crystal & symmetry & case & expt. & functional & remark & transverse wave speed c$_T$ in a polycrystalline solid [km/s] & Θ$_D$ (elastic) [K] \\
\hline
VTaS$_4$ (vanadium tantalum sulfide) & P-1, No. 2 & - & - & PBEsol & - & 3.292 & 417.4 \\
Al$_5$PAs$_3$Sb & Imm2, No. 44 & - & - & r²SCAN & - & 3.450 & 397.8 \\
HfPd6Ag & Cmmm & Cmmm order & - & PET-OMat-S (machine-learned potential) & - & 2.110 & 279.9 \\
W2IrRh3Al2 & Cmmm & - & - & PET-OMAD-S (machine-learned potential) & - & 3.126 & 431.1 \\
intermetallic UAgSn & P6$_3$/mmc, No. 194 & - & - & PBEsol & - & 1.950 & 234.8 \\
dicalcium diphosphate & C2/m, No. 12 & - & - & PBEsol & - & 3.907 & 552.5 \\
LiSr$_2$RuO$_6$ (lithium strontium ruthenium oxide) & I4/m, No. 87 & - & - & r²SCAN & - & 2.688 & 393.2 \\
intermetallic Mn$_2$Fe$_3$Pt$_5$ & P4/mmm, No. 123 & lattice fixed to that of Mn$_2$Fe$_3$Ni$_5$ & - & r²SCAN & doubtful: it relaxed to a cell whose proportions differ from the given one's by over 8% & 3.046 & 449.6 \\
CuZn$_2$AlTe$_4$ (copper zinc aluminum telluride) & Ama2, No. 40 & - & - & SevenNet-0 (machine-learned potential) & - & 1.756 & 191.7 \\
Sr$_2$FeCuP$_2$ (strontium iron copper phosphide) & P-6m2, No. 187 & - & - & r²SCAN & not the ground state & 3.042 & 362.1 \\
La$_2$AsBi & Imma, No. 74 & - & - & PET-OMAD-S (machine-learned potential) & - & 1.418 & 149.4 \\
Rb2LiAlH6 & Fm-3m & - & - & PBEsol & - & 2.791 & 394.1 \\
intermetallic V$_3$Pt$_5$ & Cmmm, No. 65 & - & - & PBEsol & - & 2.840 & 390.1 \\
CaAs4 & P21/c & - & - & PBEsol & - & 1.869 & 209.1 \\
FeRuGa & P1 & - & - & MACE-MPA-0 (machine-learned potential) & - & 2.337 & 329.8 \\
intermetallic Zr$_4$Pt$_2$NiPd & P1, No. 1 & P1 ordering, 67% unlike pairs & - & PET-OMat-S (machine-learned potential) & - & 2.095 & 265.0 \\
Pb$_4$SSe$_2$Te & Cmme, No. 67 & - & - & GFN1-xTB (tight binding) & - & 2.233 & 249.4 \\
intermetallic Hf$_3$ZrRu$_4$ & Fmmm, No. 69 & - & - & PET-OMAD-S (machine-learned potential) & - & 2.691 & 350.6 \\
Hf2SnGeO8 & Pmmm & - & - & SevenNet-0 (machine-learned potential) & - & 3.388 & 492.2 \\
Al & Fm-3m & - & transverse speed of sound 3.04 km/s (298 K), Debye temperature 390 K (fcc, 298 K) & PBEsol & - & 3.567 & 469.4 \\
intermetallic WRh$_3$ & I4/mmm, No. 139 & - & - & HSEsol & - & 3.496 & 485.5 \\
V$_2$GaS$_4$ (vanadium gallium sulfide) & I4$_1$/amd, No. 141 & - & - & PBEsol & - & 2.571 & 332.6 \\
Al$_4$InP$_4$As & Imm2, No. 44 & - & - & SOGGA11 & - & 3.268 & 389.2 \\
CoPd4Ni2Cu & P4mm & - & - & PBEsol & - & 2.736 & 390.7 \\
intermetallic Mn$_5$Pb$_2$Al & I4/mmm, No. 139 & - & - & HSE06 & doubtful: it relaxed to a cell whose proportions differ from the given one's by over 8% & 1.439 & 176.8 \\
YLuSi$_2$ (yttrium lutetium silicide) & Amm2, No. 38 & - & - & PBEsol & - & 3.254 & 393.3 \\
intermetallic Fe$_3$PdNi$_{12}$ & P4/mmm, No. 123 & - & - & r²SCAN & - & 3.282 & 489.6 \\
NaBiSn2O6 & C2/m & - & - & PBEsol & - & 2.253 & 293.0 \\
CuGa$_2$Te$_4$ (copper gallium telluride) & P-42m, No. 111 & - & - & HSE06 & - & 1.446 & 156.4 \\
Be$_4$ZnTe$_5$ (beryllium zinc telluride) & I-4m2, No. 119 & - & - & PBEsol & - & 2.614 & 302.5 \\
intermetallic Ni$_8$Al & I4/mmm, No. 139 & - & - & PBEsol & - & 3.405 & 515.8 \\
Ca$_3$Cr$_2$O$_7$ (calcium chromium oxide) & I4/mmm, No. 139 & - & - & PBEsol & not the ground state & 4.442 & 663.7 \\